Task: estimate the Boltzmann equation in the hybrid HSE06 result for ScInTe2 in R-3m, no. 166 (remark: without scattering by electrons).
Answer: ratio of largest to smallest principal lattice thermal conductivity at room temperature from the phonon Boltzmann equation at the HSE06 level 1.59, HSE06 Boltzmann-transport lattice thermal conductivity κ_l along the poorest-conducting direction at room temperature 0.74 W/m·K and average κ_L at room temperature (HSE06, BTE) 1.03 W/m·K